SiH3Cl* → SiH2Cl* + H* on NiSi(111) (Ni/Si-terminated) with 1.9 nm⁻² of preadsorbed acetylacetonate, 1.54 nm² cell, acac: acetylacetonate
functional: harmonic transition-state theory on rev-vdW-DF2
remark: this method missed its lab check on clean surfaces' barriers; getting through the layer probably has a higher barrier
base-10 logarithm of the forward reaction rate constant in s⁻¹ at 200 °C: 11.9
base-10 logarithm of the forward reaction rate constant in s⁻¹ at 300 °C: 12.0
base-10 logarithm of the forward reaction rate constant in s⁻¹ at 400 °C: 12.0
log10 kb (s⁻¹ per site, unit coverages) at 300 °C: 4.8
log10(reaction probability per collision from the gas) at 300 °C, site blocking by the layer ignored: -0.2

V on Ta's site in amorphous Ta50C25N25, mean over sites
functional: r2SCAN
remark: a learned potential made the glass
V Bader charge: 1.22 e
volume of the Bader basin of V: 10.2 Å³
μ(V): 0.6 μ_B
separation of the vanadium atom from its closest neighbor: 1.99 Å

gallium phosphide in F-43m, No. 216, C_P substitutional defect in the P core of a pure-edge Lomer dislocation, Burgers vector 1/2⟨110⟩, line along ⟨110⟩, glide plane (001), core structure: 5/7 ring, one defect per 15.4 Å of line
functional: HSE06 on r2SCAN geometries
remark: the same calculation in r2SCAN missed its lab check in Si; includes the potential of a charged line, which depends on the cell; the crystal between the cell's cores is strongly sheared
defect–dislocation binding energy for q = -1, positive for attraction: 1.32 eV

uncovered (110) face of tantalum, C atom (in C2H6N; bonded to 3 H and N; one of 2 alike) of the adsorbed product of the step Hf(NMe2)4 → Hf(NMe2)3* + NMe2*, surface coverage 0.81 nm⁻²
functional: RPBE ΔSCF on r2SCAN+rVV10 geometries
remark: its lab check passed, but had no case like this; the product may have lower forms
C 1s core-level binding energy (CLBE, Fermi-level reference, aligned to one measured peak): 285.42 eV

reaction AlH(CH3)2* → Al(CH3)2* + H* on Al-terminated γ-TiAl(110) precovered with 7.3 I per nm², supercell area of 1.37 nm²
functional: harmonic transition-state theory on optB88-vdW//rev-vdW-DF2
remark: the same calculation in rev-vdW-DF2 missed its lab check on clean surfaces' barriers; the surface itself rearranges; the layer rearranges into a lower form than its reference; an adsorbed state may be short-lived; the layer has a lower arrangement that the search missed; counts from the reactant's rearranged layer; the search may have missed a lower arrangement of the layer; may include a further rebuilding of the surface; the barrier may be too low, as DFT didn't follow the whole path
base-10 logarithm of the forward reaction rate constant in s⁻¹ at 200 °C: 8.4
base-10 logarithm of the forward reaction rate constant in s⁻¹ at 300 °C: 9.1
base-10 logarithm of the forward reaction rate constant in s⁻¹ at 400 °C: 9.6
log10 kb (s⁻¹ per site, unit coverages) at 300 °C: 2.3

the reaction N2H4* → NH2NH* + H* on Mo(321) precovered with 12.6 NH per nm², 1.11 nm² cell
functional: harmonic transition-state theory on RPBE//rev-vdW-DF2
base-10 logarithm of the forward reaction rate constant in s⁻¹ at 200 °C: 7.1
base-10 logarithm of the forward reaction rate constant in s⁻¹ at 300 °C: 8.1
base-10 logarithm of the forward reaction rate constant in s⁻¹ at 400 °C: 8.8
log10 kb (s⁻¹ per site, unit coverages) at 300 °C: -2.3

GaF3(01-12) at its fivefold site, ligand transfer F* + GeCl4 → Cl* + GeFCl3, which hands Cl to a top Ga atom (originally bonded to 5 F), 2.01 nm² cell
functional: rev-vdW-DF2//r2SCAN+rVV10
remark: not checked against measurements
energy of the lowest-energy bound state located relative to the separated reactants: -1.10 eV

β-silicon carbide, cobalt interstitial defect, defects of charge -1 at 1 × 10²⁰ cm⁻³, no scattering by free electrons or holes
functional: r2SCAN + T-matrix and Boltzmann transport
remark: this method missed its lab check on dopants that give free carriers; the defect's scattering is probably a little low; may not be converged in the phonon mesh
κL reduction at 300 K: 54 %
1/κ_defective − 1/κ_pristine at 300 K: 2.3 m K/kW

theta-alumina, complex formed by a hydrogen interstitial defect and an aluminum-site vacancy, charge 0, spin 1, on the Al site with 4 O at a mean 1.77 Å, about C1 symmetry, nucleus: O with 4 Al at 1.80 to 2.03 Å, 2.64 Å from the atom with the most spin
functional: HSE06
p contribution to the site's PAW-sphere spin magnetisation: 0.026 electrons

α-cristobalite SiO2(101) with 4.9 single silanols per nm², band of the antisymmetric C-H stretch of CH3 bonded to N (the lower in wavenumber of 2 such; 7 modes per cell) at the reacting site after the step Mg-O-H* + Hf(NMe2)4 → Mg-O-Hf(NMe2)3* + HNMe2 (earlier: MgCp2 binds at O-H and loses Cp as CpH, then H2O replaces the grafted group's Cp with OH, releasing CpH), 1.6 nm² cell
functional: rev-vdW-DF2
remark: such values missed their lab check in r2SCAN+rVV10; the product may have lower forms
intensity-weighted mean harmonic frequency: 2901 1/cm

third intermediate in the aqueous cleavage of the Si-N bond of SiF2-NH in the ring SiF2NH(SiH2NH) (a cluster model of silicon nitride) by HF2⁻, 3 further explicit waters, etchant at 1 mol/L, associative path; at this point: adduct
functional: B3LYP-D4/C-PCM
d(Si–N) for the bond to the leaving group: 2.026 Å

calcium fluoride in Fm-3m, No. 225, calcium-site vacancy, total spin moment of 1 μB in the +1 charge state and 0 μB in the 0 charge state
functional: HSE06
(1+/0) level relative to the valence band maximum: 1.13 eV
(1+/0) level's depth below the conduction band minimum: 8.31 eV